Computed values

Calculations on an ordered monolayer of the thiol C10H5F17S (R-SH → RS* + H*, R = 1H,1H,2H,2H-perfluorodecyl, H* on a surface anion) on clean (101) facet of anatase-phase TiO2 (molecular coverage 2.07 nm⁻², 2 per periodic cell) with rev-vdW-DF2 (remark: this kind of calculation missed its lab check; protons moved, so the layer isn't quite the equation's product) yield a ML thickness (top atom of uncoated substrate to top atom of film, leaving out H) of 9.4 angstrom.

Calculations on an ordered monolayer of the phosphonic acid C2H7O3P (R-PO(OH)2 → RPO3H* + H*, R = ethyl, H* on a surface anion) on HfO2(001) (monoclinic, clean surface) (molecular coverage 2.53 nm⁻², 2 per periodic cell) with rev-vdW-DF2 (remark: this kind of calculation missed its lab check; protons moved, so the layer isn't quite the equation's product; includes a rearrangement of the surface) yield a ML thickness (top atom of uncoated substrate to top atom of film, leaving out H) of 3.4 angstrom.

Calculations on an ordered monolayer of the aminosilane C12H29NSi (O-H* + R-SiMe2(NMe2) → O-SiMe2R* + HNMe2, R = octyl) on α-cristobalite SiO2(101) surface with 4.9 single silanol groups per nm² (molecular coverage 2.45 nm⁻², 2 per periodic cell) with rev-vdW-DF2 (remark: this kind of calculation missed its lab check) yield a ML thickness (top atom of uncoated substrate to top atom of film, leaving out H) of 6.8 angstrom.

Calculations on an ordered monolayer of the amine C12H27N (R-NH2 → RNH2*, R = dodecyl) on pristine W(110) (molecular coverage 3.54 nm⁻², 1 per periodic cell) with rev-vdW-DF2 (remark: this kind of calculation missed its lab check) yield a ML thickness (top atom of uncoated substrate to top atom of film, leaving out H) of 11.4 angstrom.

With rev-vdW-DF2, we obtain for an ordered monolayer of the phosphonic acid C8H19O3P (R-PO(OH)2 → RPO3H* + ½ H2, R = octyl) on pristine Ru(0001) (molecular coverage 3.17 nm⁻², 1 per periodic cell) (remark: this kind of calculation missed its lab check) a ML thickness (top atom of uncoated substrate to top atom of film, leaving out H) of 9.4 angstrom.

Calculations on an ordered monolayer of the phosphonic acid C10H6F17O3P (R-PO(OH)2 → RPO3H* + H*, R = 1H,1H,2H,2H-perfluorodecyl, H* on a surface anion) on WO3(001) (monoclinic, clean surface) (molecular coverage 3.69 nm⁻², 2 per periodic cell) with rev-vdW-DF2 (remark: this kind of calculation missed its lab check; protons moved, so the layer isn't quite the equation's product) yield a ML thickness (top atom of uncoated substrate to top atom of film, leaving out H) of 14.9 angstrom.

With rev-vdW-DF2, we obtain for an ordered monolayer of the carboxylic acid C11H5F17O2 (R-COOH → RCOO* + ½ H2, R = 1H,1H,2H,2H-perfluorodecyl) on pristine TiN(100) (molecular coverage 3.74 nm⁻², 2 per periodic cell) (remark: this kind of calculation missed its lab check) a ML thickness (top atom of uncoated substrate to top atom of film, leaving out H) of 15.3 angstrom.

Calculations on an ordered monolayer of the phosphonic acid C18H39O3P (R-PO(OH)2 → RPO3H* + ½ H2, R = octadecyl) on pristine Mo(110) (molecular coverage 4.09 nm⁻², 2 per periodic cell) with rev-vdW-DF2 (remark: this kind of calculation missed its lab check) yield a ML thickness (top atom of uncoated substrate to top atom of film, leaving out H) of 19.1 angstrom.

Calculations on an ordered monolayer of the thiol C18H38S (R-SH → RS* + ½ H2, R = octadecyl) on pristine Cu(111) (molecular coverage 5.21 nm⁻², 2 per periodic cell) with rev-vdW-DF2 (remark: this kind of calculation missed its lab check; without the metal adatoms that real thiolates bind) yield a ML thickness (top atom of uncoated substrate to top atom of film, leaving out H) of 21.4 angstrom.

Calculations on an ordered monolayer of the thiol C4H10S (R-SH → RS* + ½ H2, R = butyl) on pristine Ag(111) (molecular coverage 4.63 nm⁻², 1 per periodic cell) with rev-vdW-DF2 (remark: this kind of calculation missed its lab check; without the metal adatoms that real thiolates bind) yield a ML thickness (top atom of uncoated substrate to top atom of film, leaving out H) of 5.9 angstrom.

Calculations on an ordered monolayer of the thiol C10H5F17S (R-SH → RS* + ½ H2, R = 1H,1H,2H,2H-perfluorodecyl) on pristine Au(111) (molecular coverage 2.75 nm⁻², 1 per periodic cell) with rev-vdW-DF2 (remark: this kind of calculation missed its lab check; without the metal adatoms that real thiolates bind; without the herringbone reconstruction) yield a ML thickness (top atom of uncoated substrate to top atom of film, leaving out H) of 11.1 angstrom.

Calculations on an ordered monolayer of the alkene C13H26 (Si-H* + R-CH=CH2 → Si-CH2CH2R*, R = undecyl) on H/Si(111) (1 ML, on-top sites) (molecular coverage 3.13 nm⁻², 2 per periodic cell) with rev-vdW-DF2 (remark: this kind of calculation missed its lab check) yield a ML thickness (top atom of uncoated substrate to top atom of film, leaving out H) of 10.6 angstrom.

With rev-vdW-DF2, we obtain for an ordered monolayer of the thiol C11H25NS (R-SH → RS* + H*, R = 11-aminoundecyl, H* on a surface anion) on pristine Cu2O(111) (molecular coverage 4.84 nm⁻², 3 per periodic cell) (remark: this kind of calculation missed its lab check; a non-stoichiometric surface may be more stable; the molecules pull a cation off the surface, and may etch it) a ML thickness (top atom of uncoated substrate to top atom of film, leaving out H) of 14.3 angstrom.

Calculations on an ordered monolayer of the phosphonic acid C7H9O3P (R-PO(OH)2 → RPO3H* + H*, R = benzyl, H* on a surface anion) on bare wurtzite ZnO(10-10) (molecular coverage 2.98 nm⁻², 1 per periodic cell) with rev-vdW-DF2 (remark: this kind of calculation missed its lab check) yield a ML thickness (top atom of uncoated substrate to top atom of film, leaving out H) of 6.3 angstrom.

With rev-vdW-DF2, we obtain for an ordered monolayer of the thiol C11H25NS (R-SH → RS* + H*, R = 11-aminoundecyl, H* on a surface anion) on clean α-Al2O3(0001) surface (molecular coverage 2.56 nm⁻², 1 per periodic cell) (remark: this kind of calculation missed its lab check) a ML thickness (top atom of uncoated substrate to top atom of film, leaving out H) of 8.8 angstrom.

Calculations on an ordered monolayer of the alcohol C8H18O (R-OH → RO* + ½ H2, R = octyl) on bare Co(0001) (5.44 molecules per nm², 2 per cell) with rev-vdW-DF2 (remark: this kind of calculation missed its lab check) yield a ML thickness (top atom of uncoated substrate to top atom of film, leaving out H) of 10.9 angstrom.

Calculations on an ordered monolayer of the aminosilane C16H21NSi (O-H* + R-SiMe2(NMe2) → O-SiMe2R* + HNMe2, R = biphenyl-4-yl) on β-Si3N4(0001) (6.0 OH/nm², 6.0 NH/nm²) (molecular coverage 2 nm⁻², 1 per periodic cell) with rev-vdW-DF2 (remark: this kind of calculation missed its lab check) yield a ML thickness (top atom of uncoated substrate to top atom of film, leaving out H) of 6.6 angstrom.

With rev-vdW-DF2, we obtain for an ordered monolayer of the thiol C12H26S (R-SH → RS* + ½ H2, R = dodecyl) on bare Ir(111) (5.24 molecules per nm², 1 per cell) (remark: this kind of calculation missed its lab check) a ML thickness (top atom of uncoated substrate to top atom of film, leaving out H) of 17.3 angstrom.